DFT results

Compound & Space group & Method & Result \\
\hline
YAg$_3$ & Pm$\bar{3}$n & r²SCAN & plasma frequency ω$_p$ 2.50 eV; rms electron group velocity at E$_F$ 9.48 ×10⁵ m/s; ρ$_{0λ}$ product 75.0 ×10⁻¹⁶ Ω m² \\
NbGa2Al & I-4m2 & r²SCAN & plasma frequency ω$_p$ 1.99 eV; rms electron group velocity at E$_F$ 4.40 ×10⁵ m/s; ρ$_{0λ}$ product 65.5 ×10⁻¹⁶ Ω m²; lowest plasma frequency ω$_p$ 1.80 eV; largest principal plasma frequency 2.08 eV; resistivity × MFP along the best axis 65.2 ×10⁻¹⁶ Ω m² \\
La$_3$Ge$_3$Cl$_2$ & C2/m & r²SCAN+rVV10 & plasma frequency ω$_p$ 1.85 eV; rms electron group velocity at E$_F$ 3.46 ×10⁵ m/s; ρ$_{0λ}$ product 52.1 ×10⁻¹⁶ Ω m²; lowest plasma frequency ω$_p$ 0.63 eV; largest principal plasma frequency 2.82 eV; resistivity × MFP along the best axis 23.5 ×10⁻¹⁶ Ω m² \\
Nb3Fe7CoAl & P3m1 & r²SCAN & plasma frequency ω$_p$ 2.21 eV; rms electron group velocity at E$_F$ 1.91 ×10⁵ m/s; ρ$_{0λ}$ product 21.2 ×10⁻¹⁶ Ω m²; lowest plasma frequency ω$_p$ 1.71 eV; largest principal plasma frequency 2.42 eV; resistivity × MFP along the best axis 17.8 ×10⁻¹⁶ Ω m² \\
TiIrPtAl & I$\bar{4}$m2 & r²SCAN & plasma frequency ω$_p$ 2.36 eV; rms electron group velocity at E$_F$ 4.83 ×10⁵ m/s; ρ$_{0λ}$ product 45.2 ×10⁻¹⁶ Ω m²; lowest plasma frequency ω$_p$ 1.60 eV; largest principal plasma frequency 3.40 eV; resistivity × MFP along the best axis 23.0 ×10⁻¹⁶ Ω m² \\
Ca$_2$Au$_5$Ga$_3$ & Cmc2$_1$ & r²SCAN & plasma frequency ω$_p$ 3.69 eV; rms electron group velocity at E$_F$ 5.33 ×10⁵ m/s; ρ$_{0λ}$ product 20.7 ×10⁻¹⁶ Ω m²; lowest plasma frequency ω$_p$ 2.55 eV; largest principal plasma frequency 4.50 eV; resistivity × MFP along the best axis 14.4 ×10⁻¹⁶ Ω m² \\
FeCo$_5$ & Cmmm & r²SCAN & plasma frequency ω$_p$ 7.40 eV; rms electron group velocity at E$_F$ 5.68 ×10⁵ m/s; ρ$_{0λ}$ product 6.46 ×10⁻¹⁶ Ω m²; lowest plasma frequency ω$_p$ 6.90 eV; largest principal plasma frequency 7.69 eV; resistivity × MFP along the best axis 5.42 ×10⁻¹⁶ Ω m² \\
Zn2PbAs2 & P-3m1 & r²SCAN & plasma frequency ω$_p$ 1.28 eV; rms electron group velocity at E$_F$ 5.16 ×10⁵ m/s; ρ$_{0λ}$ product 165 ×10⁻¹⁶ Ω m²; lowest plasma frequency ω$_p$ 1.18 eV; largest principal plasma frequency 1.47 eV; resistivity × MFP along the best axis 128 ×10⁻¹⁶ Ω m² \\
Ni$_2$IrS$_4$ & Imma & r²SCAN & plasma frequency ω$_p$ 2.30 eV; rms electron group velocity at E$_F$ 2.23 ×10⁵ m/s; ρ$_{0λ}$ product 24.7 ×10⁻¹⁶ Ω m²; lowest plasma frequency ω$_p$ 2.00 eV; largest principal plasma frequency 2.73 eV; resistivity × MFP along the best axis 17.8 ×10⁻¹⁶ Ω m² \\
Hf3V8In & R3m & r²SCAN & plasma frequency ω$_p$ 2.31 eV; rms electron group velocity at E$_F$ 1.94 ×10⁵ m/s; ρ$_{0λ}$ product 20.4 ×10⁻¹⁶ Ω m²; lowest plasma frequency ω$_p$ 2.09 eV; largest principal plasma frequency 2.41 eV; resistivity × MFP along the best axis 19.0 ×10⁻¹⁶ Ω m² \\
LaY$_2$AlC & P4/mmm & r²SCAN & plasma frequency ω$_p$ 1.07 eV; rms electron group velocity at E$_F$ 2.03 ×10⁵ m/s; ρ$_{0λ}$ product 96.7 ×10⁻¹⁶ Ω m²; lowest plasma frequency ω$_p$ 1.01 eV; largest principal plasma frequency 1.18 eV; resistivity × MFP along the best axis 80.2 ×10⁻¹⁶ Ω m² \\
MnPdZn$_2$ & Fm$\bar{3}$m & r²SCAN & plasma frequency ω$_p$ 7.12 eV; rms electron group velocity at E$_F$ 9.26 ×10⁵ m/s; ρ$_{0λ}$ product 9.45 ×10⁻¹⁶ Ω m²; spin polarization P of the electric current 50 % \\